DFT results

SbNbTe$_4$ (No. 31)
functional: PBE+D3(BJ)
volume: 27.3 Å³/atom

WMoSi$_4$ (No. 65), (010) slab, d$_{slab}$ = 11.7 Å
functional: DFT-PBEsol
nearest-neighbor distance averaged over all atoms: 2.546 Å
distance between the top and bottom atomic planes of the slab: 10.23 Å
closest atom–atom distance: 2.503 Å

Pt$_2$Ge (No. 139)
functional: PET-OMAD-S (machine-learned potential)
volume: 16.4 Å³/atom

Ni$_2$AuCuSn$_4$ (No. 10), gallium at the nickel position (Ga$_\text{Ni}$) (next to 2 Cu and 6 Sn), 1 in every 8 substituted
functional: DFT-PBEsol
density of electronic states g(E) within roughly 0.4 eV on either side of the Fermi level: 0.404 states/eV per atom

fcc Rh, (110) slab, d$_{slab}$ = 8.0 Å
functional: PET-OMAD-S (machine-learned potential)
surface energy γ: 2.63 J/m²

NbOBrI (No. 5), sheet, 1L
functional: PBE+D3(BJ)
EA: 4.74 eV

tetragonal WSi2 (I4/mmm), (001) surface, 15.6 Å film
functional: DFT-PBE
remark: doubtful: it includes the strain energy of another functional's geometry
surface energy γ: 2.52 J/m²

BiSbSeTe$_2$ (No. 160)
functional: r2SCAN+D3(BJ)
hole effective mass m$_h$* harmonically averaged over directions: 0.078 mₑ

HfScW$_2$VMo (No. 8)
functional: DFT-PBEsol
formation energy: -0.04 eV/atom

TiO (No. 187), (11$\bar{2}$0) slab, d$_{slab}$ = 8.4 Å
functional: PBEsol+U
remark: doubtful: it includes the strain energy of another functional's geometry
surface energy γ: 2.39 J/m²

La2Pd2Cd (P4/mbm)
functional: DFT-PBEsol
remark: doubtful
density of electronic states g(E) within roughly 0.2 eV on either side of the Fermi level: 0.703 states/eV per atom

Ti2AgCu (P4mm)
functional: DFT-PBE
density of electronic states g(E) within roughly 0.2 eV on either side of the Fermi level: 0.580 states/eV per atom
⟨v$_F$⟩: 3.845 10⁵ m/s

In$_2$PSb (No. 156), (11$\bar{2}$0) slab, d$_{slab}$ = 4.4 Å
functional: PET-OMat-S (machine-learned potential)
surface energy γ: 0.29 J/m²

Hf$_3$ZrP$_4$I$_4$ (No. 156)
functional: MACE-MPA-0+D3(BJ) (machine-learned potential)
c$_{44}$: 2.62 GPa
max. Γ phonon freq. (computed cell): 308.8 cm^-1
E$_{mix}$ (ref. ZrPI and HfPI, both P3m1): -4.563 meV atom⁻¹
isotropic Poisson ratio (VRH): 0.297

TaW$_3$Si$_8$ (No. 65), (010) slab, d$_{slab}$ = 3.9 Å
functional: DFT (LDA)
computed bandgap: 0.00 eV

TiSiO$_4$ (No. 65), (100) slab, d$_{slab}$ = 12.5 Å
functional: HSEsol
EA: 6.04 eV

KBe$_2$BO$_3$F$_2$ (No. 155), neutral interstitial oxygen (O$_\text{i}$), 36-atom host supercell, chemical potentials taken from the elemental phases
functional: DFT-r2SCAN
ΔE$_f$: 2.30 eV

beta-H$_2$CdO$_2$, silver at the cadmium position (Ag$_\text{Cd}$), 1 in every 6, with +1% equibiaxial strain parallel to (0001) in the ordered crystal's frame
functional: rev-vdW-DF2
a: 3.578 Å
cell parameter along the c axis: 4.549 Å
average of the 6 shortest interatomic distances from the doping site: 2.350 Å
relative change in mean atomic volume: -0.596 %

LaB$_{12}$Pb (No. 123), neutral boron vacancy (V$_\text{B}$) (site 2 of 3), 28-atom host supercell, chemical potentials taken from the elemental phases
functional: DFT (LDA)
remark: doubtful: it includes the strain energy of another functional's geometry
ΔE$_f$: 3.37 eV

BiSb$_3$Te$_6$, neutral antimony antisite on the tellurium site (Sb$_\text{Te}$) (site 2 of 6) in a sheet, 20-atom host supercell, chemical potentials taken from the elemental phases
functional: DFT-PBEsol
ΔE$_f$: 0.87 eV

CsRbPdHgI$_6$ (No. 119)
functional: DFT-PBEsol
remark: doubtful: it includes the strain energy of another functional's geometry
formation energy: -0.94 eV/atom

trigonal Mg3SSeTe (P3m1), (11-20) surface, film 6.4 angstroms in thickness
functional: DFT-r2SCAN
EA: 2.98 eV

TiGa$_3$O$_6$ (No. 146)
functional: SevenNet-l3i5 (machine-learned potential)
formation energy: -2.03 eV/atom

HfTe$_3$ (No. 11), sheet, 2 monolayers
functional: DFT-PBEsol
work function Φ: 4.71 eV

Nb2W3 (Fmmm), (010) surface, 9.1 Å film
functional: DFT-r2SCAN
remark: doubtful: it includes the strain energy of another functional's geometry
surface energy γ: 2.99 J/m²

RbNaH$_2$O$_2$ (No. 6), fluorine at the oxygen position (F$_\text{O}$) (5-fold site), +1% biaxial strain in the (001) plane (indexed on the ordered cell), 12.5% F doping
functional: DFT-PBE
remark: doubtful
M$_{tot}$ per cell: 0.112 μB
maximum local spin moment: 0.003 μB

Cs2NbSbW2O12 (C2/m)
functional: PET-MAD-S 1.6+D3(BJ) (machine-learned potential)
remark: doubtful: the cell and its end members may not have kept one structure
E$_{mix}$ (ref. CsSbWO$_6$ and CsNbWO$_6$, both Imma): -2.637 meV atom⁻¹

K2Be2AsP (P-6m2), Te substituting for As, 1 in 4
functional: DFT-r2SCAN
remark: doubtful: the moment doesn't fit the electron count, so bands are partly filled on this k-mesh
computed widest gap in the density of states around E$_F$: 1.373 eV
computed energy gap between occupied and unoccupied states: 0.000 eV

YCd4SbS3O (Pmmm)
functional: MACE-MPA-0 (machine-learned potential)
volume: 23.8 Å³/atom

Mo$_3$Si (No. 225), indium at the silicon position (In$_\text{Si}$), 1 in every 8 substituted
functional: DFT-PBE
substitution energy E$_{sub}$: 2.11 eV

TiNbGe$_2$ (No. 65), (010) slab, d$_{slab}$ = 4.7 Å
functional: DFT-PBE
remark: doubtful: it includes the strain energy of another functional's geometry
surface energy γ: 0.93 J/m²

NiO$_8$ICl (No. 146)
functional: r2SCAN+rVV10
volume: 13.7 Å³/atom